Computed values

| compound | symmetry | system | method | remark | result |
|---|---|---|---|---|---|
| O3 adsorbed on Rh(211) precovered with 2.8 CH2CHCH2 per nm² | - | 1.07 nm² cell | rev-vdW-DF2 | this method missed its lab check on clean surfaces; an adsorbed state may be short-lived; it may split as it lands | adsorbate binding energy (negative = attractive) -2.72 eV; adsorption energy difference from the bare surface (positive if weaker) 0.32 eV |
| an N vacancy near the interface of SiO2 on Si3N4 (model 2) | - | 4.9 Å into the amorphous Si3N4 from interface 2, at a site bonded to 3 Si | r²SCAN | one site in one model; the glass itself may hold the carrier; not converged with the cell's size; the same calculation in HSE06 missed its lab check | thermodynamic charge-state transition energy (-1/-3) measured from the valence band top of amorphous Si<sub>3</sub>N<sub>4</sub> 2.98 eV |
| MgO | Fm-3m | Sc on Mg's site next to a vacancy of O, in its lowest form at each charge | HSE06 | not checked against measurements | E(+1/0) - E<sub>VBM</sub> 5.71 eV; shift per unit pressure of the (+1/0) defect level measured from the valence band edge, E<sub>T</sub> − E<sub>V</sub> 9 meV/GPa; shift per unit pressure of the (+1/0) trap depth measured from the conduction band edge, E<sub>C</sub> − E<sub>T</sub> 55 meV/GPa |
| Ge•(Si₂Ge) dangling bond near the relaxed Si<sub>0.25</sub>Ge<sub>0.75</sub>(001)/SiO<sub>2</sub> boundary | - | 0.9 Å into the Si0.25Ge0.75 from interface 1, total charge 0, reaction: Ge-H → H in one of that atom's back bonds | r2SCAN + transition-state theory with a kT/h prefactor | one path at one site in one model; the products have a lower arrangement; the same calculation in HSE06 missed its lab check | log10 of the ZPE-corrected reverse rate constant in s⁻¹ at 125 °C 10.6; log10 of the ZPE-corrected reverse rate constant in s⁻¹ at 400 °C 11.8 |
| zinc-blende gallium arsenide | #216 | Ta in an interstitial position (Ta<sub>i</sub>), net spin 2 μB at charge +1 and 1 μB at charge 0 | DD-r2SCAN | the carrier changes its orbital on the way; from an extrapolated curve; such barriers missed their lab check, and real ones can be far lower | classical barrier for hole capture at charge state 0 (configuration-coordinate diagram) 2.05 eV |
| rhombohedral perovskite lanthanum aluminate | - | La-site Ca (Ca<sub>La</sub>), net spin 1 μB at charge 0 and 0 μB at charge -1 | DD-r2SCAN | from an extrapolated curve; such values missed their lab check | Franck–Condon energy E<sub>FC</sub> in final charge state 0, from the ground-state geometry of initial charge state -1 0.93 eV; S<sub>HR</sub> in charge state 0, from the geometry of charge state -1 28 |
| amorphous oxide of Ga and Zn in the atomic ratio 1:5 | - | O atom (bonded to 1 Ga and 3 Zn; 3.56 Å from the defect) at interstitial H (charge +1; as a hydroxyl; nearest metals Zn at 2.3 Å, Zn at 2.3 Å, Zn at 2.5 Å, Zn at 2.6 Å and Zn at 2.6 Å) | r²SCAN | not checked against measurements; a learned potential made the glass; without the cell's charged background, about 0.2 eV higher per unit of positive charge; with the core hole its sign may differ | initial-state O 1s binding energy relative to the average for oxygen in the defect-free film 0.39 eV; defect-induced initial-state shift in the O 1s binding energy of the same atom 0.07 eV |
| a shorted capacitor of polar (Pca21) Hf0.5Zr0.5O2 (111) between Ru(0001) electrodes | - | 6 cation planes thick, ordered alloy, hcp Ru strained to fit the film, abrupt single-domain model, polarization counted from cubic fluorite, with W in place of the metal of the electrode's first plane at its top interface, polarized toward the top interface | r2SCAN+rVV10 | not checked against measurements; the film became distorted at an interface | ΔΦ<sub>Bn</sub> at the top interface vs. the unmodified interface -0.78 eV |
| hydroxylated α-cristobalite SiO<sub>2</sub>(101) (single silanols, 4.9 OH/nm²) | - | reaction O-SiI3* + H2O → O-SiI2(OH)* + HI (co-reactant's ligand exchange; following O-H* + SiI4 → O-SiI3* + HI; the grafted Si is bonded to one O of the surface), 1.63 nm² cell | rev-vdW-DF2//r2SCAN+rVV10 | not checked against measurements | E<sub>ads</sub> before reaction (negative = bound) -0.71 eV; reaction energy from separated reactants to separated products -0.29 eV; net energy change from isolated reactants to isolated products at the most favorable site examined -0.44 eV; relative energy of the adsorbed product state before desorption (separated reactants = 0) -0.80 eV; energy of desorption of the volatile reaction product 0.51 eV |
| rutile tin dioxide | #136 | Sn-site Mg (Mg<sub>Sn</sub>), net spin 3 μB at charge +1 and 2 μB at charge 0 | HISS + one-dimensional multiphonon theory with HSE06 coupling | the same atoms are lower as another defect; the spin is unsure; such values missed their lab check badly, and real capture can be far faster | hole-capture cross section of the 0 charge state at 300 K, direct multiphonon process 8.8e-15 cm² |
| molybdenum disulfide (MoS<sub>2</sub>) | - | PKA on the S sublattice, 2H polytype, bonded to 3 Mo, 150-atom cell at 0 K, at r2SCAN+rVV10's lattice, kicked about 3° off the line of one of its bonds, towards that neighbour, 3° from pointing at a bonded neighbour, 47° from the c axis, on a line that passes 0.1 Å from the Mo atom 2.4 Å ahead, one trajectory after a recoil of 24.8 eV | RPBE on r2SCAN geometries | not checked against measurements | stored energy E<sub>stored</sub> of the displacement damage after structural relaxation 5.89 eV |
| bare InAs(110) | - | etch step *InBr + Br2(g) → *InBr-Br + Br (on 1 As), where Br is shared with In (Br2 splitting its Br-Br bond; once the site has reacted with 1 Br2), 1.57 nm² cell | rev-vdW-DF2//r2SCAN+rVV10 | not checked against measurements; other bonds change too; the product isn't quite the equation's | reaction energy relative to the separated reactants -2.15 eV |